PbTiO$_{3}$(001) thin-film capacitor (polar tetragonal P4mm phase) with Ru-terminated RuAl(001) electrodes at zero bias (short circuit), 16 cation planes thick, ending in TiO2 below and PbO above, CsCl-type RuAl strained to fit the film, abrupt single-domain model, polarized toward the top interface, planes counted from the interface that the polarization points away from
functional: r2SCAN+rVV10
remark: not checked against measurements; the electrode is strained by up to 8.0%
mean cation Bader charge in cation plane 1: 2.21 e
mean cation Bader charge in cation plane 2: 1.43 e
mean cation Bader charge in cation plane 3: 2.29 e
mean cation Bader charge in cation plane 4: 1.43 e
mean cation Bader charge in cation plane 5: 2.29 e
mean cation Bader charge in cation plane 6: 1.43 e